Q: What does PBEsol on HSE06 geometries give for an O vacancy (charge +2; 6.2 Å into the amorphous SiO2 from the interface; nearest its centre are O at 2.1 Å, O at 2.1 Å and O at 2.2 Å) in a stack of monoclinic HfO2(001) on amorphous SiO2 (remark: atoms' shifts narrowly missed their lab check; one small model of the interface; includes a wider rearrangement of the stack; not converged with the cell's size)?
A: The initial-state contribution to the defect-induced O 1s binding-energy shift of an atom 2.6 Å from the defect's center is 0.32 eV, the initial-state contribution to the defect-induced O 1s binding-energy shift of an atom 2.9 Å from the defect's center is 1.18 eV, the initial-state contribution to the defect-induced Si 2p binding-energy shift of an atom 3.1 Å from the defect's center is 0.58 eV, the initial-state contribution to the defect-induced O 1s binding-energy shift of an atom 3.1 Å from the defect's center is 0.79 eV, the initial-state contribution to the defect-induced Si 2p binding-energy shift of an atom 3.2 Å from the defect's center is 1.03 eV and the initial-state contribution to the defect-induced Si 2p binding-energy shift of an atom 3.4 Å from the defect's center is 0.28 eV.

Task: estimate the HSE06 on r²SCAN geometries result for an O atom (bonded to 1 Ga and 2 Zn; 3.83 Å from the defect) at interstitial H (charge -1; as a hydroxyl; nearest metals Ga at 2.4 Å, Zn at 2.7 Å, Ga at 2.7 Å, Ga at 3.0 Å and Zn at 3.1 Å) in amorphous Ga-Zn oxide (Ga:Zn = 2:1) (remark: such values missed their lab check; a learned potential made the glass; metals trap two of the electrons; the sign means little, as η is near 1).
Answer: C_Q(¹⁷O) -4.88 MHz